Computed values

ωB97X-D3(BJ) gives the product complex of the gas-phase ligand exchange Rh(hfac)(CO)2 + SiH3N(CH3)2 → Rh(N(CH3)2)(CO)2 + SiH3OC(CF3)(CHC(CF3)(O)) (singlet; hfac: hexafluoroacetylacetonate) a d(Rh–O) for the bond broken by the reaction of 3.11 Å, a Mayer bond order of the Rh–O bond broken in the reaction of 0.00, a d(Si–N) for the bond broken by the reaction of 1.85 Å, a Mayer bond order of the Si–N bond broken in the reaction of 0.85, a Rh–N distance (bond formed in the reaction) of 2.10 Å and a Mayer bond order for the rhodium–nitrogen bond established in the course of the reaction of 0.36.

ωB97X-D3(BJ) gives the gas-phase protolysis Rh(hfac)(CO)2 + (CH3)3CNH2 → Rh((CH3)3CNH)(CO)2 + Hhfac (Hhfac: hexafluoroacetylacetone (enol), hfac: hexafluoroacetylacetonate) a bond length r(Rh–O) (reactant 1, reacting bond) of 2.05 Å, a BO_Mayer(Rh–O) of the reacting bond in reactant 1 of 0.74, a Hirshfeld stockholder charge of the first reactant's rhodium atom of 0.25 e, a H–N bond length (reacting bond, second reactant) of 1.02 Å and a H-N Mayer BO (reacting bond, reactant 2) of 0.99.

ωB97X-D3(BJ) gives the product complex of the gas-phase protolysis Rh(hfac)(CO)2 + HCl → RhCl(CO)2 + Hhfac (singlet; Hhfac: hexafluoroacetylacetone (enol), hfac: hexafluoroacetylacetonate) a d(Rh–O) for the bond broken by the reaction of 2.12 Å, a Mayer bond order of the Rh–O bond broken in the reaction of 0.14, a d(H–Cl) for the bond broken by the reaction of 2.19 Å, a Mayer bond order of the H–Cl bond broken in the reaction of 0.15, a Rh–Cl distance (bond formed in the reaction) of 2.33 Å and a Mayer bond order for the rhodium–chlorine bond established in the course of the reaction of 0.67.

ωB97X-D3(BJ) gives the transition state of the gas-phase ligand exchange Rh(hfac)(CO)2 + SiH(CH3)3 → RhH(CO)2 + Si(CH3)3(OC(CF3)(CHC(CF3)(O))) (singlet path; hfac: hexafluoroacetylacetonate) a bond-breaking Rh···O distance of 2.08 Å, a breaking-bond Rh-O MBO of 0.26, a bond-breaking Si···H distance of 1.74 Å, a breaking-bond Si-H MBO of 0.40, a forming Rh–H bond length of 1.65 Å and a Mayer's bond order for the nascent rhodium-hydrogen bond of 0.49.